First-principles data

Within r2SCAN with a full core hole, an O atom (neighbours Zn at 1.87 Å (which has 4 O), Zn at 1.98 Å (5 O), In at 2.08 Å (6 O), In at 2.22 Å (6 O)) in amorphous InGaZnO4 cooled from the melt at 270 K/ps (pristine structure from quench run 3, 1 eV line broadening, absolute energy scale set by the measured peak of ZnO) (remark: not checked against measurements; a learned potential made the glass) is found to have an O K-edge absorption intensity at the top of peak 1 of 2 (as a cross section) of 1.26 Mb and a peak absorption cross section at the oxygen K edge (2nd peak out of 2) of 0.91 Mb.